Relaxed structures from a DFT study of the reaction Si2Cl6(g) → SiCl3* + SiCl3* (dissociative adsorption) at two neighbouring rebonded atoms at a step's foot (bare Si and bare Si) on otherwise H-covered Si(001)-2×1 with rebonded SB steps

They can include metastable forms and reference structures, such as a clean host or a free molecule. Learned potentials proposed many of the starting structures, and made any amorphous part.

A slab (Cl6H90Si206), relaxed in r2SCAN+rVV10 with the first 128 atoms held:
302
Lattice="15.3748 0 0 0 30.7495 0 0 0 25" pbc="T T F"
H 1.922 0.789 6
H 5.766 0.789 6
H 9.609 0.789 6
H 13.453 0.789 6
H 1.922 3.055 6
H 5.766 3.055 6
H 9.609 3.055 6
H 13.453 3.055 6
H 1.922 4.633 6
H 5.766 4.633 6
H 9.609 4.633 6
H 13.453 4.633 6
H 1.922 6.899 6
H 5.766 6.899 6
H 9.609 6.899 6
H 13.453 6.899 6
H 1.922 8.476 6
H 5.766 8.476 6
H 9.609 8.476 6
H 13.453 8.476 6
H 1.922 10.742 6
H 5.766 10.742 6
H 9.609 10.742 6
H 13.453 10.742 6
H 1.922 12.32 6
H 5.766 12.32 6
H 9.609 12.32 6
H 13.453 12.32 6
H 1.922 14.586 6
H 5.766 14.586 6
H 9.609 14.586 6
H 13.453 14.586 6
H 1.922 16.164 6
H 5.766 16.164 6
H 9.609 16.164 6
H 13.453 16.164 6
H 1.922 18.43 6
H 5.766 18.43 6
H 9.609 18.43 6
H 13.453 18.43 6
H 1.922 20.007 6
H 5.766 20.007 6
H 9.609 20.007 6
H 13.453 20.007 6
H 1.922 22.273 6
H 5.766 22.273 6
H 9.609 22.273 6
H 13.453 22.273 6
H 1.922 23.851 6
H 5.766 23.851 6
H 9.609 23.851 6
H 13.453 23.851 6
H 1.922 26.117 6
H 5.766 26.117 6
H 9.609 26.117 6
H 13.453 26.117 6
H 1.922 27.695 6
H 5.766 27.695 6
H 9.609 27.695 6
H 13.453 27.695 6
H 1.922 29.961 6
H 5.766 29.961 6
H 9.609 29.961 6
H 13.453 29.961 6
Si 1.922 1.922 6.968
Si 5.766 1.922 6.968
Si 9.609 1.922 6.968
Si 13.453 1.922 6.968
Si 1.922 5.766 6.968
Si 5.766 5.766 6.968
Si 9.609 5.766 6.968
Si 13.453 5.766 6.968
Si 1.922 9.609 6.968
Si 5.766 9.609 6.968
Si 9.609 9.609 6.968
Si 13.453 9.609 6.968
Si 1.922 13.453 6.968
Si 5.766 13.453 6.968
Si 9.609 13.453 6.968
Si 13.453 13.453 6.968
Si 1.922 17.297 6.968
Si 5.766 17.297 6.968
Si 9.609 17.297 6.968
Si 13.453 17.297 6.968
Si 1.922 21.14 6.968
Si 5.766 21.14 6.968
Si 9.609 21.14 6.968
Si 13.453 21.14 6.968
Si 1.922 24.984 6.968
Si 5.766 24.984 6.968
Si 9.609 24.984 6.968
Si 13.453 24.984 6.968
Si 1.922 28.828 6.968
Si 5.766 28.828 6.968
Si 9.609 28.828 6.968
Si 13.453 28.828 6.968
Si 0 1.922 8.327
Si 3.844 1.922 8.327
Si 7.687 1.922 8.327
Si 11.531 1.922 8.327
Si 0 5.766 8.327
Si 3.844 5.766 8.327
Si 7.687 5.766 8.327
Si 11.531 5.766 8.327
Si 0 9.609 8.327
Si 3.844 9.609 8.327
Si 7.687 9.609 8.327
Si 11.531 9.609 8.327
Si 0 13.453 8.327
Si 3.844 13.453 8.327
Si 7.687 13.453 8.327
Si 11.531 13.453 8.327
Si 0 17.297 8.327
Si 3.844 17.297 8.327
Si 7.687 17.297 8.327
Si 11.531 17.297 8.327
Si 0 21.14 8.327
Si 3.844 21.14 8.327
Si 7.687 21.14 8.327
Si 11.531 21.14 8.327
Si 0 24.984 8.327
Si 3.844 24.984 8.327
Si 7.687 24.984 8.327
Si 11.531 24.984 8.327
Si 0 28.828 8.327
Si 3.844 28.828 8.327
Si 7.687 28.828 8.327
Si 11.531 28.828 8.327
Si 3.844 3.844 9.63
Si 7.689 3.844 9.633
Si 11.524 3.844 9.633
Si 15.373 3.844 9.631
Si 3.867 11.526 9.616
Si 7.673 11.525 9.62
Si 11.554 11.529 9.607
Si 15.365 11.525 9.617
Si 3.863 26.911 9.615
Si 7.667 26.91 9.615
Si 11.55 26.911 9.616
Si 15.355 26.911 9.616
Si 3.867 15.382 9.667
Si 7.66 15.382 9.668
Si 11.557 15.382 9.666
Si 15.354 15.381 9.669
Si 3.876 19.219 9.711
Si 7.653 19.219 9.71
Si 11.563 19.219 9.711
Si 15.342 19.219 9.711
Si 3.868 23.057 9.669
Si 7.662 23.057 9.668
Si 11.556 23.057 9.669
Si 15.35 23.057 9.669
Si 0.002 7.717 9.795
Si 3.848 7.717 9.799
Si 7.684 7.715 9.793
Si 11.525 7.713 9.791
Si 3.843 30.717 9.792
Si 7.685 30.718 9.794
Si 11.533 30.718 9.793
Si 15.372 30.719 9.794
Si 1.921 3.844 10.944
Si 5.764 3.843 10.946
Si 13.449 3.842 10.943
Si 1.928 11.498 10.876
Si 9.625 11.497 10.871
Si 9.61 15.394 10.946
Si 1.922 26.94 10.869
Si 9.609 26.94 10.868
Si 9.606 3.85 10.956
Si 5.768 11.581 10.964
Si 13.452 11.593 10.952
Si 1.923 15.382 10.956
Si 1.922 19.219 11.007
Si 9.607 19.223 11.005
Si 1.922 23.057 10.953
Si 9.609 23.058 10.952
Si 5.765 26.856 10.957
Si 13.453 26.858 10.958
Si 5.762 15.433 11.072
Si 13.455 15.439 11.069
Si 5.765 23.01 11.073
Si 13.453 23.011 11.073
Si 9.606 7.727 11.232
Si 1.923 7.754 11.24
Si 13.448 7.756 11.235
Si 5.765 19.22 11.175
Si 13.453 19.223 11.174
Si 1.921 30.68 11.233
Si 5.761 30.656 11.239
Si 9.61 30.678 11.23
Si 13.452 30.66 11.244
Si 5.769 7.765 11.254
Si 9.598 13.408 12.148
Si 1.931 13.396 12.166
Si 1.922 25.044 12.161
Si 9.609 25.044 12.161
Si 5.761 13.478 12.337
Si 13.465 13.483 12.336
Si 1.923 17.271 12.306
Si 9.605 17.276 12.304
Si 1.922 21.169 12.304
Si 9.608 21.172 12.304
Si 5.765 24.967 12.338
Si 13.453 24.968 12.338
Si 1.92 2.01 12.429
Si 5.76 1.995 12.418
Si 9.608 2.003 12.424
Si 13.449 2.003 12.427
Si 1.922 5.673 12.433
Si 5.77 5.673 12.441
Si 13.444 5.674 12.436
Si 9.593 5.67 12.467
Si 1.93 9.848 12.532
Si 9.567 9.807 12.508
Si 13.481 9.866 12.538
Si 1.921 28.589 12.524
Si 9.609 28.589 12.523
Si 5.756 9.873 12.56
Si 5.765 17.276 12.558
Si 13.455 17.279 12.558
Si 5.765 21.167 12.556
Si 13.453 21.168 12.556
Si 5.765 28.558 12.557
Si 13.452 28.559 12.559
Si 3.845 2.635 13.641
Si 7.679 2.614 13.632
Si 11.528 2.634 13.642
Si 15.37 2.636 13.641
Si 3.845 5.047 13.649
Si 15.371 5.047 13.644
Si 11.49 10.708 13.559
Si 0.069 13.144 13.572
Si 3.786 13.133 13.58
Si 7.746 13.153 13.563
Si 11.466 13.201 13.554
Si 0.062 25.305 13.567
Si 3.781 25.304 13.567
Si 7.749 25.306 13.567
Si 11.468 25.306 13.567
Si 7.673 5.019 13.674
Si 11.526 5.046 13.66
Si 0.03 10.648 13.742
Si 7.71 10.667 13.706
Si 0.023 27.803 13.736
Si 3.82 27.803 13.735
Si 7.711 27.804 13.735
Si 11.506 27.804 13.735
Si 3.824 10.636 13.76
Si 0.117 17.185 13.806
Si 3.729 17.182 13.807
Si 7.802 17.184 13.808
Si 11.413 17.196 13.799
Si 0.116 21.259 13.804
Si 3.728 21.258 13.804
Si 7.802 21.261 13.804
Si 11.415 21.263 13.803
Si 0.717 15.075 14.908
Si 3.138 15.069 14.909
Si 8.385 15.071 14.913
Si 10.805 15.103 14.917
Si 0.711 23.372 14.901
Si 3.132 23.372 14.901
Si 8.398 23.374 14.901
Si 10.818 23.375 14.901
H 3.844 2.103 15.036
H 7.678 2.068 15.022
H 11.531 2.098 15.036
H 15.372 2.109 15.038
H 3.84 5.57 15.047
H 15.371 5.573 15.042
Cl 9.108 8.002 15.033
Si 0.715 19.222 14.982
Si 3.13 19.221 14.982
Si 8.399 19.224 14.981
Si 10.814 19.229 14.981
H 7.637 5.474 15.088
H 11.546 5.561 15.06
H 0.017 10.146 15.147
H 0.039 28.294 15.146
H 3.804 28.293 15.145
H 7.726 28.295 15.144
H 11.49 28.294 15.145
H 3.804 10.143 15.166
Cl 11.696 9.918 15.713
Si 7.842 9.868 15.882
H 0.224 15.07 16.318
H 3.621 15.072 16.322
H 7.897 15.06 16.323
H 11.323 15.091 16.317
H 0.226 23.37 16.314
H 3.617 23.37 16.313
H 7.913 23.371 16.314
H 11.304 23.371 16.313
H 0.22 19.22 16.392
H 3.623 19.22 16.392
H 7.907 19.223 16.391
H 11.311 19.221 16.39
Cl 6.551 8.507 16.752
Cl 6.874 11.626 16.781
Si 9.885 10.342 16.956
Cl 10.269 12.298 17.406
Cl 10.314 9.181 18.566

A slab (Cl6H90Si206), relaxed in r2SCAN+rVV10 with the first 128 atoms held:
302
Lattice="15.3748 0 0 0 30.7495 0 0 0 25" pbc="T T F"
H 1.922 0.789 6
H 5.766 0.789 6
H 9.609 0.789 6
H 13.453 0.789 6
H 1.922 3.055 6
H 5.766 3.055 6
H 9.609 3.055 6
H 13.453 3.055 6
H 1.922 4.633 6
H 5.766 4.633 6
H 9.609 4.633 6
H 13.453 4.633 6
H 1.922 6.899 6
H 5.766 6.899 6
H 9.609 6.899 6
H 13.453 6.899 6
H 1.922 8.476 6
H 5.766 8.476 6
H 9.609 8.476 6
H 13.453 8.476 6
H 1.922 10.742 6
H 5.766 10.742 6
H 9.609 10.742 6
H 13.453 10.742 6
H 1.922 12.32 6
H 5.766 12.32 6
H 9.609 12.32 6
H 13.453 12.32 6
H 1.922 14.586 6
H 5.766 14.586 6
H 9.609 14.586 6
H 13.453 14.586 6
H 1.922 16.164 6
H 5.766 16.164 6
H 9.609 16.164 6
H 13.453 16.164 6
H 1.922 18.43 6
H 5.766 18.43 6
H 9.609 18.43 6
H 13.453 18.43 6
H 1.922 20.007 6
H 5.766 20.007 6
H 9.609 20.007 6
H 13.453 20.007 6
H 1.922 22.273 6
H 5.766 22.273 6
H 9.609 22.273 6
H 13.453 22.273 6
H 1.922 23.851 6
H 5.766 23.851 6
H 9.609 23.851 6
H 13.453 23.851 6
H 1.922 26.117 6
H 5.766 26.117 6
H 9.609 26.117 6
H 13.453 26.117 6
H 1.922 27.695 6
H 5.766 27.695 6
H 9.609 27.695 6
H 13.453 27.695 6
H 1.922 29.961 6
H 5.766 29.961 6
H 9.609 29.961 6
H 13.453 29.961 6
Si 1.922 1.922 6.968
Si 5.766 1.922 6.968
Si 9.609 1.922 6.968
Si 13.453 1.922 6.968
Si 1.922 5.766 6.968
Si 5.766 5.766 6.968
Si 9.609 5.766 6.968
Si 13.453 5.766 6.968
Si 1.922 9.609 6.968
Si 5.766 9.609 6.968
Si 9.609 9.609 6.968
Si 13.453 9.609 6.968
Si 1.922 13.453 6.968
Si 5.766 13.453 6.968
Si 9.609 13.453 6.968
Si 13.453 13.453 6.968
Si 1.922 17.297 6.968
Si 5.766 17.297 6.968
Si 9.609 17.297 6.968
Si 13.453 17.297 6.968
Si 1.922 21.14 6.968
Si 5.766 21.14 6.968
Si 9.609 21.14 6.968
Si 13.453 21.14 6.968
Si 1.922 24.984 6.968
Si 5.766 24.984 6.968
Si 9.609 24.984 6.968
Si 13.453 24.984 6.968
Si 1.922 28.828 6.968
Si 5.766 28.828 6.968
Si 9.609 28.828 6.968
Si 13.453 28.828 6.968
Si 0 1.922 8.327
Si 3.844 1.922 8.327
Si 7.687 1.922 8.327
Si 11.531 1.922 8.327
Si 0 5.766 8.327
Si 3.844 5.766 8.327
Si 7.687 5.766 8.327
Si 11.531 5.766 8.327
Si 0 9.609 8.327
Si 3.844 9.609 8.327
Si 7.687 9.609 8.327
Si 11.531 9.609 8.327
Si 0 13.453 8.327
Si 3.844 13.453 8.327
Si 7.687 13.453 8.327
Si 11.531 13.453 8.327
Si 0 17.297 8.327
Si 3.844 17.297 8.327
Si 7.687 17.297 8.327
Si 11.531 17.297 8.327
Si 0 21.14 8.327
Si 3.844 21.14 8.327
Si 7.687 21.14 8.327
Si 11.531 21.14 8.327
Si 0 24.984 8.327
Si 3.844 24.984 8.327
Si 7.687 24.984 8.327
Si 11.531 24.984 8.327
Si 0 28.828 8.327
Si 3.844 28.828 8.327
Si 7.687 28.828 8.327
Si 11.531 28.828 8.327
Si 0 3.844 9.631
Si 3.845 3.844 9.631
Si 7.687 3.844 9.632
Si 11.531 3.844 9.631
Si 3.86 11.53 9.606
Si 7.674 11.524 9.616
Si 11.549 11.524 9.622
Si 15.358 11.527 9.61
Si 3.863 26.911 9.616
Si 7.668 26.91 9.616
Si 11.55 26.911 9.616
Si 15.355 26.911 9.616
Si 3.871 15.38 9.67
Si 7.657 15.382 9.665
Si 11.553 15.379 9.672
Si 15.352 15.383 9.664
Si 3.876 19.218 9.711
Si 7.654 19.218 9.711
Si 11.563 19.218 9.712
Si 15.342 19.218 9.711
Si 3.868 23.056 9.669
Si 7.662 23.056 9.669
Si 11.556 23.056 9.669
Si 15.35 23.057 9.669
Si 3.846 7.714 9.79
Si 7.686 7.719 9.799
Si 11.533 7.719 9.799
Si 15.373 7.718 9.796
Si 3.845 30.718 9.793
Si 7.686 30.718 9.794
Si 11.534 30.718 9.793
Si 15.373 30.719 9.794
Si 1.922 3.844 10.944
Si 5.766 3.847 10.949
Si 9.61 3.842 10.946
Si 13.453 3.845 10.946
Si 1.924 11.503 10.86
Si 9.609 11.484 10.889
Si 5.762 11.595 10.939
Si 1.921 15.387 10.949
Si 1.922 26.94 10.869
Si 9.609 26.939 10.869
Si 13.459 11.585 10.954
Si 9.598 15.382 10.951
Si 1.921 19.219 11.007
Si 9.608 19.216 11.007
Si 1.921 23.056 10.953
Si 9.609 23.055 10.953
Si 5.765 26.856 10.958
Si 13.453 26.857 10.958
Si 5.768 15.429 11.078
Si 13.459 15.436 11.067
Si 5.765 23.009 11.073
Si 13.453 23.009 11.073
Si 9.612 7.744 11.247
Si 1.926 7.753 11.23
Si 5.762 7.768 11.243
Si 5.766 19.218 11.175
Si 13.453 19.22 11.175
Si 1.921 30.679 11.234
Si 5.764 30.657 11.242
Si 9.611 30.676 11.231
Si 13.453 30.66 11.245
Si 13.453 7.775 11.25
Si 1.919 13.4 12.152
Si 9.585 13.393 12.16
Si 1.922 25.043 12.161
Si 9.609 25.042 12.161
Si 5.763 13.469 12.343
Si 13.471 13.479 12.326
Si 1.921 17.27 12.305
Si 9.607 17.267 12.308
Si 1.921 21.168 12.304
Si 9.609 21.167 12.304
Si 5.765 24.966 12.338
Si 13.453 24.967 12.338
Si 1.922 2.009 12.428
Si 5.764 1.999 12.421
Si 9.613 2.004 12.425
Si 13.453 2.004 12.428
Si 1.924 5.676 12.43
Si 5.769 5.681 12.443
Si 9.608 5.667 12.443
Si 13.452 5.683 12.434
Si 1.927 9.849 12.505
Si 5.739 9.886 12.512
Si 1.922 28.588 12.525
Si 9.609 28.587 12.525
Si 9.604 9.83 12.563
Si 13.474 9.885 12.559
Si 5.765 17.273 12.56
Si 13.453 17.274 12.557
Si 5.765 21.164 12.557
Si 13.453 21.166 12.556
Si 5.765 28.557 12.559
Si 13.453 28.558 12.559
Si 11.469 13.18 13.521
Si 0 2.639 13.642
Si 3.846 2.634 13.64
Si 7.687 2.621 13.635
Si 11.533 2.636 13.644
Si 3.844 5.044 13.647
Si 0.001 5.05 13.645
Si 0.072 13.129 13.568
Si 3.774 13.139 13.559
Si 7.739 13.134 13.595
Si 0.062 25.303 13.567
Si 3.781 25.303 13.567
Si 7.749 25.303 13.567
Si 11.468 25.303 13.567
Si 7.688 5.027 13.654
Si 11.534 5.047 13.654
Si 0.05 10.633 13.733
Si 7.671 10.611 13.723
Si 3.813 10.651 13.722
Si 11.528 10.692 13.712
Si 0.023 27.802 13.736
Si 3.82 27.802 13.736
Si 7.711 27.802 13.736
Si 11.507 27.802 13.736
Si 0.115 17.178 13.806
Si 3.726 17.18 13.806
Si 7.802 17.179 13.81
Si 11.415 17.182 13.806
Si 0.115 21.256 13.804
Si 3.728 21.256 13.805
Si 7.802 21.256 13.804
Si 11.415 21.258 13.804
Si 0.71 15.063 14.903
Si 3.13 15.067 14.902
Si 8.406 15.07 14.922
Si 10.828 15.069 14.904
Si 0.711 23.369 14.901
Si 3.131 23.37 14.901
Si 8.399 23.37 14.901
Si 10.819 23.37 14.9
H 0.001 2.112 15.04
H 3.845 2.104 15.037
H 7.687 2.089 15.03
H 11.531 2.104 15.039
H 0.003 5.577 15.042
H 3.831 5.56 15.048
Si 0.713 19.217 14.982
Si 3.128 19.218 14.981
Si 8.402 19.22 14.983
Si 10.817 19.221 14.98
H 7.702 5.514 15.061
H 11.533 5.573 15.052
H 0.097 10.114 15.129
H 3.79 10.176 15.134
H 0.039 28.293 15.146
H 3.804 28.294 15.146
H 7.726 28.294 15.146
H 11.491 28.293 15.146
Cl 5.88 7.983 15.437
Si 7.388 9.372 15.696
Si 11.841 10.64 16.017
Cl 9.037 8.226 16.128
H 11.332 15.042 16.309
H 0.221 15.057 16.314
H 3.621 15.061 16.312
H 7.922 15.069 16.334
H 0.226 23.369 16.314
H 3.616 23.369 16.314
H 7.913 23.369 16.314
H 11.304 23.369 16.313
Cl 13.375 11.96 16.434
H 0.22 19.218 16.391
H 3.621 19.218 16.391
H 7.909 19.221 16.393
H 11.312 19.219 16.39
Cl 12.381 8.861 16.87
Cl 10.209 11.433 16.982
Cl 6.844 10.483 17.325

A slab (Cl6H90Si206), relaxed in r2SCAN+rVV10 with the first 128 atoms held:
302
Lattice="15.3748 0 0 0 30.7495 0 0 0 25" pbc="T T F"
H 1.922 0.789 6
H 5.766 0.789 6
H 9.609 0.789 6
H 13.453 0.789 6
H 1.922 3.055 6
H 5.766 3.055 6
H 9.609 3.055 6
H 13.453 3.055 6
H 1.922 4.633 6
H 5.766 4.633 6
H 9.609 4.633 6
H 13.453 4.633 6
H 1.922 6.899 6
H 5.766 6.899 6
H 9.609 6.899 6
H 13.453 6.899 6
H 1.922 8.476 6
H 5.766 8.476 6
H 9.609 8.476 6
H 13.453 8.476 6
H 1.922 10.742 6
H 5.766 10.742 6
H 9.609 10.742 6
H 13.453 10.742 6
H 1.922 12.32 6
H 5.766 12.32 6
H 9.609 12.32 6
H 13.453 12.32 6
H 1.922 14.586 6
H 5.766 14.586 6
H 9.609 14.586 6
H 13.453 14.586 6
H 1.922 16.164 6
H 5.766 16.164 6
H 9.609 16.164 6
H 13.453 16.164 6
H 1.922 18.43 6
H 5.766 18.43 6
H 9.609 18.43 6
H 13.453 18.43 6
H 1.922 20.007 6
H 5.766 20.007 6
H 9.609 20.007 6
H 13.453 20.007 6
H 1.922 22.273 6
H 5.766 22.273 6
H 9.609 22.273 6
H 13.453 22.273 6
H 1.922 23.851 6
H 5.766 23.851 6
H 9.609 23.851 6
H 13.453 23.851 6
H 1.922 26.117 6
H 5.766 26.117 6
H 9.609 26.117 6
H 13.453 26.117 6
H 1.922 27.695 6
H 5.766 27.695 6
H 9.609 27.695 6
H 13.453 27.695 6
H 1.922 29.961 6
H 5.766 29.961 6
H 9.609 29.961 6
H 13.453 29.961 6
Si 1.922 1.922 6.968
Si 5.766 1.922 6.968
Si 9.609 1.922 6.968
Si 13.453 1.922 6.968
Si 1.922 5.766 6.968
Si 5.766 5.766 6.968
Si 9.609 5.766 6.968
Si 13.453 5.766 6.968
Si 1.922 9.609 6.968
Si 5.766 9.609 6.968
Si 9.609 9.609 6.968
Si 13.453 9.609 6.968
Si 1.922 13.453 6.968
Si 5.766 13.453 6.968
Si 9.609 13.453 6.968
Si 13.453 13.453 6.968
Si 1.922 17.297 6.968
Si 5.766 17.297 6.968
Si 9.609 17.297 6.968
Si 13.453 17.297 6.968
Si 1.922 21.14 6.968
Si 5.766 21.14 6.968
Si 9.609 21.14 6.968
Si 13.453 21.14 6.968
Si 1.922 24.984 6.968
Si 5.766 24.984 6.968
Si 9.609 24.984 6.968
Si 13.453 24.984 6.968
Si 1.922 28.828 6.968
Si 5.766 28.828 6.968
Si 9.609 28.828 6.968
Si 13.453 28.828 6.968
Si 0 1.922 8.327
Si 3.844 1.922 8.327
Si 7.687 1.922 8.327
Si 11.531 1.922 8.327
Si 0 5.766 8.327
Si 3.844 5.766 8.327
Si 7.687 5.766 8.327
Si 11.531 5.766 8.327
Si 0 9.609 8.327
Si 3.844 9.609 8.327
Si 7.687 9.609 8.327
Si 11.531 9.609 8.327
Si 0 13.453 8.327
Si 3.844 13.453 8.327
Si 7.687 13.453 8.327
Si 11.531 13.453 8.327
Si 0 17.297 8.327
Si 3.844 17.297 8.327
Si 7.687 17.297 8.327
Si 11.531 17.297 8.327
Si 0 21.14 8.327
Si 3.844 21.14 8.327
Si 7.687 21.14 8.327
Si 11.531 21.14 8.327
Si 0 24.984 8.327
Si 3.844 24.984 8.327
Si 7.687 24.984 8.327
Si 11.531 24.984 8.327
Si 0 28.828 8.327
Si 3.844 28.828 8.327
Si 7.687 28.828 8.327
Si 11.531 28.828 8.327
Si 3.844 3.844 9.63
Si 7.689 3.844 9.633
Si 11.524 3.844 9.633
Si 15.373 3.844 9.631
Si 3.867 11.526 9.616
Si 7.673 11.525 9.62
Si 11.554 11.529 9.607
Si 15.365 11.525 9.617
Si 3.863 26.911 9.616
Si 7.667 26.911 9.615
Si 11.55 26.911 9.616
Si 15.355 26.911 9.616
Si 3.867 15.382 9.667
Si 7.66 15.382 9.668
Si 11.557 15.382 9.666
Si 15.354 15.381 9.669
Si 3.876 19.219 9.711
Si 7.653 19.219 9.71
Si 11.563 19.219 9.711
Si 15.342 19.219 9.711
Si 3.868 23.057 9.669
Si 7.662 23.057 9.668
Si 11.556 23.057 9.669
Si 15.35 23.057 9.669
Si 0.002 7.717 9.795
Si 3.848 7.717 9.799
Si 7.684 7.715 9.793
Si 11.525 7.713 9.791
Si 3.843 30.717 9.792
Si 7.685 30.718 9.794
Si 11.533 30.718 9.793
Si 15.372 30.719 9.794
Si 1.921 3.844 10.944
Si 5.764 3.843 10.946
Si 13.449 3.842 10.943
Si 1.929 11.497 10.876
Si 9.625 11.497 10.87
Si 9.61 15.394 10.946
Si 1.922 26.94 10.869
Si 9.609 26.94 10.868
Si 9.606 3.85 10.956
Si 5.768 11.581 10.964
Si 13.453 11.593 10.952
Si 1.923 15.382 10.956
Si 1.922 19.219 11.007
Si 9.607 19.223 11.005
Si 1.922 23.057 10.953
Si 9.609 23.058 10.952
Si 5.765 26.856 10.957
Si 13.453 26.858 10.958
Si 5.762 15.433 11.072
Si 13.455 15.439 11.069
Si 5.765 23.01 11.073
Si 13.453 23.011 11.073
Si 9.606 7.727 11.232
Si 1.923 7.754 11.24
Si 13.448 7.756 11.235
Si 5.765 19.22 11.175
Si 13.453 19.222 11.174
Si 1.921 30.68 11.233
Si 5.761 30.656 11.239
Si 9.611 30.678 11.231
Si 13.452 30.66 11.244
Si 5.769 7.766 11.254
Si 9.598 13.408 12.148
Si 1.93 13.396 12.166
Si 1.922 25.044 12.161
Si 9.609 25.044 12.161
Si 5.761 13.478 12.337
Si 13.465 13.483 12.336
Si 1.923 17.271 12.306
Si 9.605 17.276 12.304
Si 1.922 21.169 12.304
Si 9.608 21.172 12.304
Si 5.765 24.967 12.338
Si 13.453 24.968 12.338
Si 1.92 2.01 12.429
Si 5.76 1.995 12.418
Si 9.608 2.003 12.424
Si 13.449 2.003 12.427
Si 1.922 5.673 12.433
Si 5.77 5.673 12.441
Si 13.444 5.674 12.436
Si 9.593 5.671 12.466
Si 1.93 9.848 12.532
Si 9.567 9.807 12.508
Si 13.481 9.866 12.538
Si 1.921 28.589 12.525
Si 9.609 28.589 12.523
Si 5.756 9.872 12.56
Si 5.765 17.275 12.558
Si 13.455 17.279 12.558
Si 5.765 21.167 12.556
Si 13.453 21.168 12.556
Si 5.764 28.558 12.557
Si 13.452 28.559 12.559
Si 3.845 2.635 13.641
Si 7.679 2.614 13.632
Si 11.528 2.634 13.642
Si 15.37 2.636 13.641
Si 3.845 5.047 13.649
Si 15.371 5.047 13.644
Si 11.49 10.708 13.559
Si 0.069 13.144 13.572
Si 3.786 13.133 13.58
Si 7.746 13.152 13.563
Si 11.466 13.201 13.554
Si 0.062 25.305 13.567
Si 3.781 25.304 13.567
Si 7.749 25.306 13.567
Si 11.468 25.306 13.567
Si 7.673 5.019 13.674
Si 11.526 5.046 13.66
Si 0.03 10.648 13.742
Si 7.71 10.667 13.706
Si 0.023 27.803 13.736
Si 3.82 27.803 13.735
Si 7.711 27.804 13.735
Si 11.506 27.804 13.735
Si 3.824 10.636 13.76
Si 0.117 17.184 13.806
Si 3.729 17.182 13.807
Si 7.802 17.183 13.808
Si 11.413 17.196 13.799
Si 0.116 21.259 13.804
Si 3.728 21.258 13.804
Si 7.802 21.261 13.804
Si 11.415 21.263 13.803
Si 0.717 15.075 14.908
Si 3.138 15.069 14.909
Si 8.385 15.071 14.913
Si 10.805 15.103 14.917
Si 0.712 23.372 14.901
Si 3.132 23.372 14.901
Si 8.398 23.374 14.901
Si 10.818 23.374 14.901
H 3.844 2.103 15.036
H 7.678 2.068 15.022
H 11.531 2.098 15.036
H 15.372 2.11 15.038
H 3.84 5.571 15.047
H 15.371 5.574 15.041
Cl 9.107 8.001 15.034
Si 0.715 19.222 14.982
Si 3.13 19.221 14.982
Si 8.399 19.224 14.981
Si 10.814 19.228 14.981
H 7.637 5.474 15.088
H 11.546 5.562 15.06
H 0.017 10.145 15.147
H 0.039 28.294 15.146
H 3.804 28.293 15.145
H 7.726 28.295 15.144
H 11.491 28.294 15.145
H 3.803 10.142 15.166
Cl 11.695 9.919 15.713
Si 7.843 9.865 15.881
H 0.224 15.07 16.318
H 3.621 15.072 16.322
H 7.898 15.06 16.323
H 11.323 15.091 16.317
H 0.226 23.37 16.314
H 3.617 23.37 16.313
H 7.913 23.371 16.314
H 11.304 23.371 16.314
H 0.22 19.22 16.391
H 3.623 19.22 16.392
H 7.907 19.223 16.391
H 11.311 19.221 16.39
Cl 6.549 8.505 16.749
Cl 6.875 11.624 16.782
Si 9.884 10.341 16.957
Cl 10.268 12.298 17.406
Cl 10.315 9.181 18.567
